Simulation summary

spinel TiS2 by TPSS → theoretical energy gap 0.00 eV [experimental value: TiS2 (1T, P-3m1): band gap 0.17 eV]